[DFT-r2SCAN] rock-salt silver monochloride (Fm-3m, cubic), Zn on the Ag site, sublattice concentration 1/16 (remark: doubtful: it includes the strain energy of another functional's geometry): substitution energy = 0.4 eV
[PET-MAD-S 1.6 (machine-learned potential)] SnGe2Sb2Te6 (Cm), Bi substituting for Ge (site 1 of 2), 1 in 6 (remark: doubtful: it includes the strain energy of another functional's geometry): substitution energy = -0.2 eV
[DFT-PBE] TaNbP2 (P-6m2), Hf substituting for Ta, 1 in 9: substitution energy = -0.2 eV
[DFT (LDA)] PdZnP4 (Pc, monoclinic), Cu on the Pd site, sublattice concentration 1/4 (remark: doubtful: it includes the strain energy of another functional's geometry): substitution energy = 1.4 eV
[DFT-PBE] Sc2InN3 (P-3m1, trigonal), Cd on the In site, sublattice concentration 1/6 (remark: doubtful): substitution energy = 1.4 eV
[r2SCAN+rVV10] ScGeSbTe4 (R3m, rhombohedral), Sn on the Sb site, sublattice concentration 1/4: substitution energy = -0.7 eV
[MACE-MPA-0 (machine-learned potential)] BiTaS4 (P-6m2, hexagonal), Sn on the Bi site, sublattice concentration 1/4 (remark: doubtful: it includes the strain energy of another functional's geometry): substitution energy = -1.0 eV
[PET-MAD-S 1.6 (machine-learned potential)] LaRuSi (P4/nmm, tetragonal), Ge on the Si site, sublattice concentration 1/8: substitution energy = 0.2 eV
[DFT-PBEsol] ordered Ga0.25Al0.75N (P-43m, cubic), Pb on the Al site, sublattice concentration 1/12: substitution energy = 6.3 eV
[DFT-PBEsol] TaNbC (C2/m, monoclinic), N on the C site, +1.5% (11-20) epitaxial strain, dopant fraction 1/8 (remark: doubtful: it includes the strain energy of another functional's geometry): substitution energy = -1.3 eV
[DFT-r2SCAN] ordered Mg0.5Zn0.5Te (P-4m2, tetragonal), As on the Te site, sublattice concentration 1/16: substitution energy = 1.8 eV
[DFT-PBE] Ga2AlSb3 (P3m1, trigonal), Cd on the Al site (site 1 of 2), sublattice concentration 1/6: substitution energy = 0.6 eV
[r2SCAN+rVV10] WMoSe2Te2 (P3m1, trigonal), S on the Se site (site 1 of 4), sublattice concentration 1/12: substitution energy = -0.4 eV
[DFT-PBEsol] Zr2Ir (I4/mcm), Cu substituting for Ir, 1 in 8: substitution energy = 1.6 eV
[DFT-PBE] In4AlP3Sb2 (Cm), Si substituting for Sb (next to 3 Al and 1 In), 1 in 6 (remark: doubtful: it includes the strain energy of another functional's geometry): substitution energy = 1.0 eV
[PBE+D3(BJ)] ordered GaTe0.25Se0.75 (P3m1, trigonal), Sn on the Ga site (site 2 of 4), sublattice concentration 1/16 (remark: doubtful): substitution energy = 1.2 eV